With HSE06-D3//r²SCAN+rVV10, we obtain for bare Si(111)-(2×2) with adatoms and rest atoms, with adsorbed SiH₂Cl₂ (coverage 0.65 per nm², reacted: split into SiH2Cl (on Si) and Cl (on Si), 1 Si-Cl bond opened) (remark: the same calculation in r2SCAN+rVV10 missed its lab check; other products may be lower) a reactive adsorption energy from the gas (negative if exothermic) of -2.39 eV.

Calculations on the band of the O-C stretch of CH3 bonded to O (2 modes per cell) at the reacting site after the step O-H* + SiPh(OMe)3 → O-SiPh(OMe)2* + MeOH on (101) surface of α-cristobalite SiO₂ with 4.9 Q³ silanols/nm² (1.6 nm² cell) with r²SCAN+rVV10 (remark: not checked against measurements; the product may have lower forms) yield an infrared intensity (per cell, field normal to the surface) of 88 km/mol.

Calculations on an F atom (bonded to C, and to Ti of the surface) of intact adsorbed octafluorocyclobutane on bare C54-TiSi2(001) (coverage 0.64 per nm²) with RPBE ΔSCF on r²SCAN+rVV10 geometries (remark: not checked against measurements; the thin slab distorts; the surface is metastable, as it has a lower form; at best metastable, as a reacted form is lower) yield a core-level F 1s binding-energy shift (relative to F bonded to C in gaseous C4F8, after adding the adsorbate-free surface's work function) of -2.33 eV.

Calculations on an In atom (bonded to 6 O; 3.63 Å from the defect) at an O vacancy holding one H (charge +1; as H on metal; the missing O was bonded to 3 Ga; nearest metals Ga at 1.8 Å, Ga at 1.8 Å, Ga at 3.3 Å, Ga at 3.4 Å and Ga at 3.4 Å) in amorphous In-Ga-Zn-O (In:Ga:Zn = 1:3:2) with r2SCAN meta-GGA (remark: not checked against measurements; a learned potential made the glass; without the cell's charged background, about 0.2 eV higher per unit of positive charge; with the core hole its sign may differ) yield an initial-state In 1s binding-energy shift (relative to its element's mean in the defect-free film) of 0.43 eV and an initial-state In 1s binding-energy shift (relative to the same atom without the defect) of -0.03 eV.